Computed values

rev-vdW-DF2 run on CH3CH* → CH3* + CH* on Ru(10-11) finished: C-C distance in the transition state (breaking bond) = 2.00 Å, magnitude of the transition state's imaginary frequency (rigid slab) = 462 cm-1, net Bader charge on the adsorbate in the transition state = -0.45 e, zero-point correction to the forward barrier = -0.04 eV
rev-vdW-DF2 run on scission of surface-bound CCC into surface-bound C2 and a carbon adatom on Mo(111) finished: C-C distance in the transition state (breaking bond) = 1.97 Å, magnitude of the transition state's imaginary frequency (rigid slab) = 335 cm-1, net Bader charge on the adsorbate in the transition state = -2.15 e, zero-point correction to the forward barrier = -0.04 eV
rev-vdW-DF2 run on the reaction (Cp)* → CHCHCHCHCH* on Ir(111) finished: C-C distance in the transition state (breaking bond) = 2.02 Å, magnitude of the transition state's imaginary frequency (rigid slab) = 478 cm-1, net Bader charge on the adsorbate in the transition state = -0.24 e, zero-point correction to the forward barrier = -0.09 eV